BEEF-vdW, on RPBE's structures predicts that the (001) surface of Ti2Ta3Mo4 [I4/mmm] (slab: large) has a BEEF-vdW adsorption energy of CO of -2.92 eV. BEEF-vdW, on RPBE's structures gives the (100) V6IrGe surface [No. 200] a BEEF-vdW adsorption energy of CO of -2.19 eV. BEEF-vdW, on RPBE's structures predicts that the (210) surface of Y4Pt3Ga [Pm] (slab: large) has a BEEF-vdW adsorption energy of CO of -1.36 eV. BEEF-vdW, on RPBE's structures gives the (10-12) surface of MgZnSn [P63mc] (slab: large) a BEEF-vdW adsorption energy of CO of -0.42 eV.